Simulation summary

Formula  Space group  Theory  Net moment [μB/atom]
monoclinic ReAlO4  P2/c, no. 13  r2SCAN  0.00
PbIF  P4/nmm  r²SCAN+rVV10  0.00
Ba(SH)2  P-1  r²SCAN+rVV10  0.00
orthorhombic PdZr2N  Cmcm, no. 63  PBEsol  0.00
rhombohedral Sb4Te3  R-3m, no. 166  r²SCAN+rVV10  0.00
monoclinic ZrTe2I2  C2/m, no. 12  r²SCAN+rVV10  0.00
monoclinic SnPbK2O3  P21, no. 4  r2SCAN  0.00
orthorhombic ReLi5N4  Pmmn, no. 59  r2SCAN  0.00
rhombohedral Sn3In3Lu2  R-3m, no. 166  r²SCAN+rVV10  0.00
tetragonal PbGa2InSr  I-4m2, no. 119  r2SCAN  0.00
orthorhombic MoBa3O3N2  Fmm2, no. 42  r²SCAN+rVV10  0.00
Pd8Pt11Zn5  P4/mmm  r2SCAN  0.00
BeAl2O4  R32  r2SCAN  0.00
tetragonal Pt2NiTa  I4/mmm, no. 139  r²SCAN+rVV10  0.00
monoclinic YIO4  Pc, no. 7  HSE06  0.00
Li9Al3B16  R-3m  r2SCAN  0.00
TaOsAl  P4/nmm  r2SCAN  0.00
monoclinic Li3PH5B  Cm, no. 8  r²SCAN+rVV10  0.00
trigonal Os3Ti2Si  P-3m1, no. 164  r2SCAN  0.00
Ag4TeSeS6  Pm  PBEsol  0.00
orthorhombic GaZn2Cu2Sc  Cmmm, no. 65  r2SCAN  0.00
1T-HfSe2  -  r²SCAN+D4  0.00
tetragonal LiKPo  P4/nmm, no. 129  r²SCAN+rVV10  0.00
tetragonal ScYB4C4  P4/m, no. 83  r2SCAN  0.00
AcTeSe  P4bm  r²SCAN+rVV10  0.00
tetragonal ZrSiS  P4/nmm, no. 129  r2SCAN  0.00
SrPt3B2  P6/mmm  r2SCAN  0.00
orthorhombic In2Hg2CuCa  Pmma, no. 51  r2SCAN  0.00
GaCr3O4(OH)4  R3m  r²SCAN+rVV10  0.00
AgNbCl6  P1  r²SCAN+rVV10  0.00
hexagonal NbGaK2O5  P63/mmc, no. 194  r2SCAN  0.00
tetragonal Mn2KAsS  I4mm, no. 107  r2SCAN  0.00